Computed values

Formula, Space group, Theory, Remark, Formation energy [eV/atom], expt.
Au6Sb3Te2Se, "Cm, #8", GGA-PBEsol, -, -0.04, -
TlPtHfLi, "F-43m, #216", WC, -, -0.56, -
AgLa3O6, "P2/m, #10", r²SCAN, -, -2.86, -
RhBiCl6, "C2, #5", r²SCAN+D3(BJ), -, -1.03, -
Mo2Ti, "Cmcm, #63", r²SCAN, -, -0.13, -
Ti2Ge, "P6_3/mmc, #194", HSE, -, -0.63, -
Cu2AgPt, "P2/m, #10", PET-OMat-S (machine-learned potential), -, -0.01, -
AlGa2InAs4, "I-4, #82", GGA-PBEsol, -, -0.31, -
Ru3Nb2Sc, "P4/mmm, #123", GGA-PBEsol, -, -0.40, -
ZrSiC2, "P6_3mc, #186", MS-PBEl, -, -0.03, -
CaO2, "Cmcm, #63", HSE, -, -1.94, CaO2 (I4/mmm): formation enthalpy = -652.7 kJ/mol (298 K)
TiTa2, "I4/mmm, #139", HSE, doubtful: it includes the strain energy of another functional's geometry, 0.12, -